Calculated properties

Formula; Space group; System; Method; Remark; Result
bare amorphous InGaZnO4; -; "etch step (*Br)(*O)2ZnBr → the surface without it + ZnBr2(g) (ZnBr2 leaving; once the site has reacted with 2 HBr), at the Zn that starts bonded to O at 1.92, O at 2.03, Br at 2.33 and Br at 2.63 Å, whose 1.92 Å bond breaks, whose 2.03 Å bond breaks, 1.16 nm² cell"; r2SCAN+rVV10; "not checked against measurements; one patch of a glass that a learned potential made; other bonds change too"; "reaction energy to separated products 2.26 eV; desorption energy E_des of the volatile product 1.64 eV"
bare (111)-oriented platinum surface; -; C atom (bonded to 2 O and C) of intact adsorbed acetic acid, surface coverage 0.94 nm⁻²; PBEsol ΔSCF on r2SCAN+rVV10 geometries; -; C 1s core-level binding energy relative to EF (calibrated against one experimental peak) 287.63 eV
4H-silicon carbide; -; Cd_Si defect, 4H polytype, charge 0, spin 1, on the hexagonal site of Si, about Cs symmetry, nucleus: Si with 4 C at 1.86 to 1.89 Å, 1.86 Å from the atom with the most spin; DFT-HSE06; the isotropic part lacks core polarization; "weakest principal silicon-29 hyperfine coupling 9.71 MHz; ²⁹Si principal hyperfine coupling constant (intermediate in magnitude) 11.1 MHz; largest-magnitude principal component of A(²⁹Si) 11.7 MHz"
product complex of the gas-phase ligand exchange Co(acac)2 + SiH(CH3)3 → CoH(acac) + Si(CH3)3(OC(CH3)(CHC(CH3)(O))); -; "quartet; acac: acetylacetonate"; PBE0-D3(BJ)//ωB97X-D3(BJ); not checked against measurements; enthalpy relative to the separated reactants at 298 K 58.2 kJ/mol
bond scission in SiCl2F2* yielding SiClF2* + Cl* on Si-terminated HfSi(210) (axes chosen so that b < c < a); -; -; rev-vdW-DF2; not checked against measurements; energy change of the surface reaction, each species adsorbed on its own -1.79 eV
TiCl4/Si3H8 thermal ALD of Ti5Si3 (TiCl4 dosed first) on Si/Ti-terminated Ti5Si3(0001); -; doses: 10 Pa for 2 s then 100 Pa for 10 s, with 5 s purges; a mean-field microkinetic model on rev-vdW-DF2 (worse than guessing on published processes); "this model missed its lab check; some by-products' volatility is assumed; by-products leave only because the model's crowding weakens their binding; self-limited growth, off the film's composition"; "net per-cycle Si growth at 400 °C 4.2 atoms/nm²; net per-cycle Ti growth at 400 °C 2.1 atoms/nm²"
reaction Rh(EtCp)(chd)(g) + 7 NH3(g) → Rh(s) + C6H6(g) + 7 HCN(g) + 25/2 H2(g); -; chd: 1,3-cyclohexadiene; RPBE//rev-vdW-DF2; this method missed its lab check, putting depositions too far uphill; "E_elec(products) − E_elec(reactants) 13.95 eV; reaction free energy at 200 °C with each gas at 1 bar 3.02 eV; reaction free energy at 300 °C with each gas at 1 bar 1.35 eV; reaction free energy at 400 °C with each gas at 1 bar -0.36 eV"
monoclinic HfO2; P21/c; N on O's site next to interstitial Li, charge +1, spin 1/2, on the O site with 3 Hf at a mean 2.08 Å, about C1 symmetry, nucleus: Hf with 6 O at 2.07 to 2.23 Å, 1 N at 2.15 Å and 1 Li at 2.46 Å, 2.15 Å from the atom with the most spin; DFT-HSE06; this charge is never the stable one; "site spin magnetisation (Voronoi-cell integration) -0.005 electrons; p contribution to the site's PAW-sphere spin magnetisation -0.001 electrons; Nd↑ − Nd↓ in the atom's PAW sphere -0.008 electrons"
silicon-I; -; F_i-C_i associate, spin magnetic moments of 1 and 0 μB in charge states 0 and -1, respectively; DD-r2SCAN; -; "generalised configuration coordinate offset ΔQ between the 0 and -1 charge states 0.81 amu^½ Å; maximum atomic displacement between charge states 0 and -1 0.05 Å"
HfZrO4; Pc; C on O's site next to Y on Zr's site, polar orthorhombic phase, Hf and Zr in alternate (001) planes, charge 0, spin 1/2, on the O site with 2 Hf and 1 Zr at a mean 2.11 Å, about C1 symmetry, nucleus: Hf with 6 O at 2.05 to 2.24 Å and 1 C at 2.17 Å, 2.17 Å from the atom with the most spin; r2SCAN on HSE06 geometries; this charge is never the stable one; site spin magnetisation (Voronoi-cell integration) -0.009 electrons
rutile SnO2; P42/mnm; Mg on Sn's site, net spin 3 μB at charge +1 and 2 μB at charge 0; DD-r2SCAN; "the same atoms are lower as another defect; the spin is unsure"; "generalised configuration coordinate offset ΔQ between the +1 and 0 charge states 2.73 amu^½ Å; maximum atomic displacement between charge states +1 and 0 0.19 Å"
Hf-doped wurtzite Al0.75Sc0.25N with Hf on 6.25% of cation sites and charge-compensating vacancies on 2.08% of cation sites; -; (0001)-oriented film at 0% biaxial strain, single Al32Sc12Hf3N48 special quasirandom structure, lowest unconstrained polarization-switching path found for 48 formula units; HSE06 on r2SCAN+rVV10 geometries; not checked against measurements; transition-state energy for polarization switching, relative to the initial polar state 54.8 meV per formula unit
wurtzite aluminum nitride; P63mc; Ca_Al-Ca_Al associate, most stable geometry for each charge state; DFT-r2SCAN; "the spin is unsure; not checked against measurements"; "relaxation volume at charge +1, Fermi level at the top of the valence band 24.1 Å^3; Ω_rel for q = +1 with EF at the conduction-band minimum 30.8 Å^3; rate of change of the formation energy with equibiaxial tensile strain in (001), charge +1, Fermi level at the top of the valence band -488 meV/%; rate of change of the formation energy with uniaxial-stress tensile strain along [100], q = +1, Fermi energy at the valence band edge, lowest value over orientations -191 meV/%; strain coefficient of the formation energy (tension positive) for uniaxial loading along [100] with free lateral relaxation, most positive over orientations, charge +1, Fermi level at EV -159 meV/%"
reaction Mo(acac)3* + H* → Mo(acac)2* + Hacac* on Mo(110) precovered with 9.1 H per nm²; -; 1.75 nm² cell, Hacac: acetylacetone (enol), acac: acetylacetonate; r2SCAN+rVV10//rev-vdW-DF2; "the same calculation in rev-vdW-DF2 missed its lab check on clean surfaces' barriers; the barrier may be too low, as DFT didn't follow the whole path; DFT didn't follow the whole path"; ETS − EIS, with the reactants adsorbed separately as the initial state 2.95 eV
intermetallic RuTi; Pm-3m; vacancy-assisted potassium migration, substitutional on the Ru site, paired with V_Ru; RPBE on r2SCAN geometries; "not checked against measurements; activation energies built on it missed their lab check"; "3D migration barrier 3.82 eV; energy of the highest solute–vacancy exchange transition state above the lowest-energy solute–vacancy pair 3.82 eV"
nonpolar orthorhombic Pbcn polymorph of HfO2 at an Sc cation fraction of 6.25% and a compensating O-vacancy site fraction of 1.56%; -; epitaxially strained to the (001) plane of the polar phase at -1% biaxial strain, in its own lowest-energy orientation, single Hf30Sc2O63 SQS; DFT-r2SCAN; not checked against measurements; "smallest of the three pseudocubic lattice parameters 4.980 Å; second-longest pseudocubic lattice parameter 5.188 Å; maximum pseudocubic lattice parameter 5.675 Å"
ligand redistribution Al(C2H5)(CH3)Cl(g) + Zn(C2H5)2(g) → Al(C2H5)2Cl(g) + Zn(C2H5)(CH3)(g); -; -; PBE0-D3(BJ)//ωB97X-D3(BJ); "not checked against measurements; the saddle lies below the separated products"; enthalpy of activation at 298 K (singlet pathway, from separated reactants) -61.9 kJ/mol
Al2O3/Ge(001) interface; -; "O atom (bonded to 1 Ge at 1.84 Å and 2 Al at 1.85 to 1.92 Å; 1.8 Å from the defect's centre; 1.5 Å into the amorphous Al2O3 from the interface) at a Ge dangling bond (backed by three Ge) (charge +1; 0.3 Å into the Ge from the interface) in a stack"; DFT-HSE06; "one small model of the interface; includes a wider rearrangement of the stack"; ground-state IAO charge of O -0.79 e
C2H5 adsorbed on Ru(0001) precovered with 3.1 Me-amd per nm²; -; 1.59 nm² cell, Me-amd: N,N'-dimethylacetamidinate; rev-vdW-DF2; -; "minimum bond length from adsorbed-species carbon to surface ruthenium 2.16 Å; maximum C–H bond distance in the adsorbate 1.12 Å; intramolecular C–C bond length of the adsorbed species 1.52 Å"
intermetallic OsAl; Pm-3m; Ar_i defect, ground-state configuration, 4 Al and 2 Os around Ar, matrix Os forced out of lattice positions; DFT-r2SCAN; -; "q_Bader(Ar) -0.49 e; Bader atomic volume of argon 13.2 Å^3"
a-Ga-Zn-O (cation ratio Ga:Zn = 2:1); -; "H atom (neighbours Ga at 1.54 Å (which has 4 O); nearest O at 2.58 and 2.59 Å) at an O vacancy with one H 2.6 Å away (charge -1; as H on metal; the missing O was bonded to 3 Ga; the metals nearest to the vacant site are Ga at 1.4 Å, Ga at 1.6 Å, Ga at 2.2 Å, Ga at 3.4 Å and Zn at 3.4 Å)"; LAK on r2SCAN geometries; "such values missed their lab check, which had only other elements; a learned potential made the glass; metals trap two of the electrons"; "²H quadrupole coupling constant C_Q 0.081 MHz; asymmetry parameter of the nuclear quadrupole interaction 0.01"
yttrium aluminum nitride YAl3N4; Cm; Au_Al defect, alloy with ordered site occupancy, 2a crystallographic site with 4 adjacent nitrogen atoms, 1.96 Å away on average; r2SCAN with HSE06 band edges; "spin-orbit coupling matters here, and is left out; less sure for a partly filled d or f shell; the host's gap may be too narrow"; "E(-1/0) - E_VBM 0.95 eV; E_CBM - E(-1/0) 2.76 eV; E(-2/-1) - E_VBM 1.69 eV; E_CBM - E(-2/-1) 2.02 eV"
bare (0001)-oriented rhenium surface; -; ordered monolayer of the carboxylic acid C9H18O2 (R-COOH → RCOO* + ½ H2, R = octyl), 4.36 molecules per square nanometre, with 2 in the computational cell; rev-vdW-DF2; "this kind of calculation missed its lab check; such changes were mostly too negative"; ΔWF upon coating -1.82 eV
gaseous Sn(SiH3)2; -; name: bis(silyl)tin; binary-encounter-Bethe (BEB) theory on G0W0 levels//ωB97X-D3(BJ); not checked against measurements; "total electron ionization cross section at 70 eV 14.6 Å²; total electron ionization cross section at 100 eV 13.2 Å²; total electron ionization cross section at 200 eV 9.35 Å²; total electron ionization cross section at 500 eV 5.04 Å²; total electron ionization cross section at 1000 eV 2.95 Å²"